Computed values

With DFT-PBEsol, we obtain for diffusion of the pair of substitutional Cu and a vacancy on Al sites in bulk Al3Sc (remark: the same calculation in r2SCAN missed its lab check) a migration barrier of 1.16 eV. Calculations on interstitial Sn (Sn_i) diffusion in HfC [Fm-3m] with optB86b-vdW on r2SCAN geometries (remark: not checked against measurements) yield a migration barrier (in all three dimensions) of 3.70 eV, a solution energy at the highest saddle (against bulk Sn) of 13.56 eV, an energy of the true interstitial above the lowest form, where it takes a host atom's site of 2.18 eV and a migration barrier as a true interstitial, never resting on a host atom's site of 1.51 eV. Calculations on diffusion of the pair of substitutional P and a vacancy on Si sites along the (114)[1-10] symmetric tilt grain boundary in C11b WSi2 with DFT-r2SCAN (remark: not checked against measurements) yield a migration barrier (along [1-10]) of 1.35 eV, a migration barrier (along [22-1]) of 2.56 eV, a migration barrier in the easiest direction minus the bulk's of 0.37 eV and a migration barrier in the easiest direction minus the bulk's, plus the segregation energy of -1.31 eV. Calculations on Pt diffusing by the vacancy mechanism in ZrSi2 [Cmcm] (on Si's site, paired with a Si vacancy, axes c < a < b) with DFT-r2SCAN (remark: not checked against measurements; activation energies built on it missed their lab check) yield a migration barrier (along [001]) of 1.67 eV, a upper bound on the migration barrier (within the (010) plane) of 1.72 eV, a upper bound on the migration barrier (in all three dimensions) of 2.17 eV and a top of the highest hop in which the guest moves (above the lowest guest-vacancy pair) of 1.56 eV. With DFT-r2SCAN, we obtain for interstitial Ta (Ta_i) diffusion in Pd2Si [P-62m] (remark: not checked against measurements) a migration barrier (along [001]) of 2.38 eV, a upper bound on the migration barrier (in all three dimensions) of 3.42 eV and a solution energy at the highest saddle (against bulk Ta) of 3.79 eV. Calculations on diffusion of the pair of substitutional C and a vacancy on Si sites along the (011) twin boundary in C54 TiSi2 (a, b, c in order of increasing length) with DFT-r2SCAN (remark: not checked against measurements) yield a migration barrier (along [100]) of 1.26 eV, a migration barrier (along [01-1]) of 1.02 eV, a migration barrier in the easiest direction minus the bulk's of -0.31 eV and a migration barrier in the easiest direction minus the bulk's, plus the segregation energy of -0.28 eV. With RPBE on r2SCAN geometries, we obtain for Mn migration by the vacancy mechanism in MoP [P-6m2] (on P's site, paired with a vacancy of P) (remark: not checked against measurements; an upper bound; activation energies built on it missed their lab check) a migration barrier (within the (001) plane) of 1.70 eV, a upper bound on the migration barrier (in all three dimensions) of 3.28 eV and a top of the highest hop in which the guest moves (above the lowest guest-vacancy pair) of 0.71 eV. With RPBE, we obtain for diffusion of the Ni self-interstitial along the coincidence interface of NiAl(110) with Ta-terminated WC-type TaN(0001) (matched at 13:20 surface cells, rotated by 16.1°, TaN strained by 1.5% and -0.6%) (remark: the same calculation in r2SCAN missed its lab check; an idealized interface) a migration barrier (along [001]) of 1.35 eV, a migration barrier (along [1-10]) of 1.35 eV, a migration barrier in the easiest direction minus the bulk's of 1.17 eV and a migration barrier in the easiest direction minus the bulk's, plus the segregation energy of -1.37 eV. Calculations on Au diffusing by the vacancy mechanism in Re [P63/mmc] (occupying the Re lattice site, associated with a missing Re atom) with DFT-r2SCAN (remark: not checked against measurements) yield a migration barrier (within the (001) plane) of 1.91 eV, a upper bound on the migration barrier (in all three dimensions) of 2.12 eV, a top of the highest hop in which the guest moves (above the lowest guest-vacancy pair) of 1.79 eV and a solute-vacancy binding energy (positive if they attract) of 0.25 eV. With RPBE on r2SCAN geometries, we obtain for Ge diffusing by the vacancy mechanism in Ru2Al3 [I4/mmm] (from substitutional Ge on the Ru sublattice plus an Ru vacancy, the most stable pair having Ge on an Al site) (remark: not checked against measurements; an upper bound; activation energies built on it missed their lab check) a migration barrier (within the (001) plane) of 3.12 eV, a upper bound on the migration barrier (in all three dimensions) of 5.71 eV and a top of the highest hop in which the guest moves (above the lowest guest-vacancy pair) of 2.20 eV. With optB86b-vdW on r2SCAN geometries, we obtain for Ru migration by the interstitial mechanism in Ti [P63/mmc] (remark: not checked against measurements; activation energies built on it missed their lab check) a migration barrier (along [001]) of 0.26 eV and a migration barrier (in all three dimensions) of 0.35 eV. With DFT-PBEsol, we obtain for diffusion of the pair of substitutional Cu and a vacancy on Si sites along the coincidence interface of tetragonal MoSi2(110) with Ti-terminated TiN(111) (4:9 coincidence cell, rotation angle 0.1°, TiN strained by 0.9% and 0.6%) (remark: the same calculation in r2SCAN missed its lab check; an idealized interface) a migration barrier (along [-111]) of 1.74 eV, a migration barrier (in the plane, perpendicular to [-111]) of 1.74 eV, a migration barrier in the easiest direction minus the bulk's of 1.23 eV and a migration barrier in the easiest direction minus the bulk's, plus the segregation energy of 0.14 eV. Calculations on interstitial Br (Br_i) diffusion in anatase TiO2 [I41/amd] (path: the lowest for long-range travel within one plane, charge -1) with DFT-r2SCAN (remark: not checked against measurements) yield a migration barrier of 0.85 eV, a migration volume (positive if pressure raises the barrier) of -5.3 Å³, a slope of the migration barrier with tensile biaxial strain in the (001) plane of -95 meV/%, a slope of the migration barrier with tensile strain under uniaxial stress along [100] (minimum over orientations) of -106 meV/% and a slope of the migration barrier with tensile strain under uniaxial stress along [100] (maximum over orientations) of 29 meV/%. Calculations on diffusion of the pair of substitutional P and a vacancy on Ni sites along the (011) twin boundary in MnP-type NiSi with RPBE (remark: not checked against measurements; a path might leave an antisite behind) yield a migration barrier (along [100]) of 2.21 eV and a migration barrier (along [01-1]) of 1.87 eV. With DFT-PBEsol, we obtain for diffusion of the pair of substitutional Cl and a vacancy on Si sites in bulk NiSi2 (remark: the same calculation in r2SCAN missed its lab check) a migration barrier of 1.60 eV. Calculations on diffusion of the pair of substitutional Ni and a vacancy on Cu sites in bulk θ-CuAl2 with DFT-r2SCAN (remark: not checked against measurements; a path might leave an antisite behind) yield a migration barrier of 1.52 eV.